CuInSTe [I212121] by revM11 → theoretical band gap 5.14 eV
In2Al3As5 [#119] by LDA → theoretical band gap 0.89 eV
CdZn2S3 [#119], ε_biax = +3% in the (001) plane by HSE → theoretical band gap 2.72 eV
Sb2N2TeSe [#2] by HSE06+D3(BJ) (remark: doubtful: the cell isn't fully relaxed) → theoretical band gap 1.22 eV
Zn5S2SeTe2 [#160], +1.5% axial strain along [1-100] at fixed cross-section by HSE → theoretical band gap 1.23 eV
Mg2CuN2 [#12] by TASK → theoretical band gap 0.44 eV
TaGa3 [#69] by r²SCAN → theoretical band gap 0.00 eV
AlTe [#166] by HSE06+D3(BJ) → theoretical band gap 1.60 eV
Ba2Zn2Al [Immm], on the lattice of Sr2Zn2Al by HSE → theoretical band gap 0.00 eV
TiNiCuAl [F-43m], +0.5% biaxial strain in the (001) plane by HSE12s → theoretical band gap 0.00 eV
WPt2 [#63] by HSE → theoretical band gap 0.00 eV
KNaSe [#129] by r²SCAN+D4 → theoretical band gap 2.71 eV
Na3In2GaO6 [#162], uniaxial [0001] strain of -1% by evGW0@r²SCAN → theoretical band gap 4.31 eV
Ag4CaSb2 [#166] by HSE → theoretical band gap 0.00 eV
Cd3Zn2S4Te [#160] by HISS+SOC → theoretical band gap 1.23 eV
TlBiS2 [#166], under 0.5 GPa pressure by SCAN → theoretical band gap 0.50 eV [experimental value: TlBiS2 (R-3m) at ambient pressure: band gap 0.4 eV]
B2NP [#115], under 8 GPa pressure by vdW-DF3-opt2 → theoretical band gap 0.45 eV
TiRuCuSn [#119], at the lattice parameters of TiRuIrSn by HSE → theoretical band gap 0.00 eV
Sn5S2SeTe2 [#12] by B3LYP+SOC → theoretical band gap 0.42 eV
TiAuZnAl [#47], at the lattice parameters of TiAuZnGa by SG4 → theoretical band gap 0.00 eV
BaMg2O3 [#71] by LDA → theoretical band gap 3.06 eV
Ga2B2N3As [#8] by TPSS (remark: doubtful: the gap is so narrow that the bands may be crossed or inverted) → theoretical band gap 0.05 eV
wurtzite AlSb, ε_biax = +1.5% in the (0001) plane, all other strains zero by HSE → theoretical band gap 1.41 eV [experimental value: unstrained AlSb (phase not stated): band gap 1.6 eV (indirect, conduction minimum at X)]
Zr3RuPd2Al3 [#189] by optB88-vdW → theoretical band gap 0.00 eV
Rb2RuO2Cl4 [I4/mmm], on the lattice of Cs2RuO2Cl4 by GGA-PBEsol → theoretical band gap 1.36 eV
2H-AlP, ε_biax = -0.8% in the (0001) plane by r²SCAN50 → theoretical band gap 4.91 eV [experimental value: unstrained AlP (F-43m): band gap 2.45 eV (300 K, indirect)]
GaAl2As3 [#119], uniaxial [001] strain of +1% by GLLB-SC → theoretical band gap 2.18 eV
V2Pt3Zn [#123], +1.5% axial strain along [001] at fixed cross-section by HSE → theoretical band gap 0.00 eV
CsPbInCl6 [#149], uniaxial [11-20] strain of -0.8% by HSE → theoretical band gap 4.59 eV
Au2AgCoIn2 [#115] by HSE (remark: not the ground state) → theoretical band gap 0.00 eV
Y4SeS5 [#8] by HSE → theoretical band gap 2.38 eV
GaAl2As2Sb [#119], uniaxial [100] strain of +0.75% by GW (G₀W₀@PBEsol) → theoretical band gap 1.63 eV